Computed values

Compound	Case	Functional	Remark	Initial-state In 1s binding-energy shift (relative to its element's mean in the defect-free film) [eV]	Initial-state In 1s binding-energy shift (relative to the same atom without the defect) [eV]
a-InGaZnO4	In atom (neighbours O at 1.98, 2.26, 2.35, 2.39 and 2.51 Å; H at 1.79 Å; nearest metal Ga at 3.10 Å; 1.79 Å from the defect) at an O vacancy holding two H (charge +2; as one H on metal and a hydroxyl; the missing O was bonded to 3 In and 1 Zn; nearest metals In at 2.0 Å, In at 2.3 Å, In at 2.4 Å, Zn at 2.4 Å and Zn at 3.0 Å)	DFT-r2SCAN	not checked against measurements; a learned potential made the glass; without the cell's charged background, about 0.2 eV higher per unit of positive charge; with the core hole its sign may differ	0.66	0.73